First-principles data

ordered InTe0.5S0.5 (No. 43) was studied in DFT-PBEsol, where its hole effective mass mh* harmonically averaged over directions equals 0.517 m_0.
Within PBE+D3, In3Ga2AlP6 (No. 8) is found to have a hole effective mass mh* harmonically averaged over directions of 0.243 m_0.
Within DFT-PBEsol, ordered In0.75Al0.25N (No. 6) is found to have a hole effective mass mh* harmonically averaged over directions of 0.167 m_0.
SnC (No. 160) ((0001) in-plane biaxial strain of +1.5%, no out-of-plane cell relaxation) was studied in DFT-PBE, where its hole effective mass mh* harmonically averaged over directions equals 0.135 m_0, its E(ε) − E(0) equals 7.109 meV/atom and its ⟨σ∥⟩ (tension positive) equals 4.467 GPa.
NaBi2NbO6 (No. 99) was studied in DFT-PBE, where its hole effective mass mh* harmonically averaged over directions equals 1.109 m_0.
K2GeAs2 (Ibam) (+3% biaxial strain in the (001) plane) was studied in GLLB-SC, where its hole effective mass mh* harmonically averaged over directions equals 1.314 m_0.
CsLuS2O8 (No. 12) ((100) in-plane biaxial strain of +1.5%, no out-of-plane cell relaxation) was studied in DFT-PBE (remark: doubtful), where its hole effective mass mh* harmonically averaged over directions equals 4.029 m_0.
SnF2Br2 (No. 65) ((010) biaxial strain, ε = -1.2%) was studied in r2SCAN+D3(BJ) (remark: doubtful), where its hole effective mass mh* harmonically averaged over directions equals 2.979 m_0.
YNbO4 (P21) (+1.5% uniaxial strain along [001]) was studied in DFT-PBEsol, where its hole effective mass mh* harmonically averaged over directions equals 1.785 m_0, its E(ε) − E(0) equals 1.403 meV/atom and its uniaxial stress (+ tensile, − compressive) equals 2.597 GPa.
Within DFT-PBE, tetragonal BaTiO3 (No. 99) (uniaxial [100] strain of -1%) (remark: doubtful) is found to have a hole effective mass mh* harmonically averaged over directions of 1.289 m_0.
Within DFT-r2SCAN, ordered Hf0.5Zr0.5S0.75Se1.25 (No. 156) is found to have a hole effective mass mh* harmonically averaged over directions of 0.284 m_0.
Within GFN1-xTB (tight binding), a sheet of WMo2S6 (+1.2% biaxial strain in its plane) is found to have a hole effective mass mh* harmonically averaged over directions of 1.182 m_0, an E(ε) − E(0) of 3.158 meV/atom and an average in-plane stress (tensile positive) of 1.349 N/m.